Formula	Space group	System	Theory	Remark	Result
Cu3AsS4	P-43m	neutral chlorine interstitial defect, relative to the pure elements, supercell of 32 atoms	r2SCAN meta-GGA	-	defect formation energy 1.34 eV
NbGeTe4	Cmc2_1	atomically thin sheet, 2L	r2SCAN+D3(BJ)	-	work function 4.59 eV
Na3Ba3PBi2	P-62m	(10-10) slab, slab thickness = 14.5 Å	HSE06 hybrid DFT	-	computed bandgap 0.71 eV
Mg2CdHg5S8	I-42m	-	PET-MAD-S 1.6 (machine-learned potential)	-	E_form -0.66 eV/atom
ScBN2	C2/m	(001) slab, slab thickness = 14.6 Å	DFT (PBEsol)	-	surface formation energy 0.58 J/m²
HfTe	P-6m2	(11-20) surface, 5.5 Å film	r2SCAN+SOC	-	density of states N(E) averaged over approximately EF ± 0.2 eV 0.685 states/eV per atom
Pd4Yb3	R-3	-	r2SCAN meta-GGA	-	density of states N(E) averaged over approximately EF ± 0.4 eV 0.341 states/eV per atom
U2Ir2Tl	P4/mbm	-	PET-OMat-S (machine-learned potential)	-	VRH shear modulus G 40.81 GPa; VRH Young's modulus 111.4 GPa; second-order elastic constant C11 197.6 GPa; second-order elastic constant C12 113.4 GPa; second-order elastic constant C13 115.6 GPa; second-order elastic constant C33 157.2 GPa
CrLaAs2	-	(11-20) slab, ≈8-Å-thick layer, indices in the ordered crystal's lattice basis	DFT-LDA	-	work function 3.76 eV
Ca3Ag2Ge4	C2/m	-	optB88-vdW	doubtful: the result may owe much to the strain of another method's geometry	density of states N(E) averaged over approximately EF ± 0.4 eV 0.372 states/eV per atom
NiMnS4	-	atomically thin sheet	r2SCAN meta-GGA	-	maximum site-projected spin moment 3.042 Bohr magnetons
Tl2CuAgCl6	I4/mmm	gallium-for-thallium substitution, substituted fraction x = 1/8	DFT (PBEsol)	doubtful: the cell's symmetry or starting geometry may have kept it from a lower structure	mean distance between the dopant and its 12 nearest neighbours 3.401 Å; relative change in volume per atom -0.400 %
CsCl-type CuGd	-	(110) slab, slab thickness = 14.6 Å	HSE06 hybrid DFT	-	computed bandgap 0.00 eV
Hf2CN	I41/amd	S substituting for N, 1 in 8	MACE-MPA-0 (machine-learned potential)	-	ΔE_sub 2.19 eV
Mn2SSe2	R-3m	-	DFT-LDA	without LO-TO splitting	top zone-centre optical mode 286 cm-1
Zr2Ni2Ag	P4/mbm	-	HSEsol	-	density of states N(E) averaged over approximately EF ± 0.4 eV 0.566 states/eV per atom
TiHf2SSe5	P3m1	chlorine-for-sulfur substitution, substituted fraction x = 1/4	r2SCAN+D3(BJ)-ATM+SOC	doubtful: it includes the strain energy of another functional's geometry	ΔE_sub 0.13 eV
γ-Nb4N3	-	fluorine-for-nitrogen substitution (site 1 of 2), substituted fraction x = 1/15	r2SCAN meta-GGA	-	ΔE_sub 0.60 eV
Cu (copper)	Fm-3m	substitutional chromium atom, substituted fraction x = 1/27	r2SCAN meta-GGA	-	a 3.591 Å; mean distance between the dopant and its 12 nearest neighbours 2.561 Å; relative change in volume per atom 1.344 %
NbAgIn2	P4/mmm	neutral Ag vacancy, 32-atom cell	r2SCAN+D3(BJ)	-	density of states N(E) averaged over approximately EF ± 0.4 eV 0.322 states/eV per atom
PtIn2	Fm-3m	Cd substituting for In, 1 in 16	DFT-LDA	-	density of states N(E) averaged over approximately EF ± 0.4 eV 0.412 states/eV per atom
HgZn4Se2Te3	R3m	(11-20) surface, 4.2 Å film	AM05	doubtful: it includes the strain energy of another functional's geometry	surface formation energy 0.23 J/m²
Ni7Co2Fe3	C2	(001) slab, slab thickness = 12.1 Å	r2SCAN meta-GGA	doubtful: it includes the strain energy of another functional's geometry	surface formation energy 2.42 J/m²
YPt2Ge	P63/mmc	neutral Pt-on-Ge antisite, 32-atom cell	r2SCAN meta-GGA	-	mean outward NN displacement Δr around the defect 0.078 Å; maximum change in position of a host atom 0.099 Å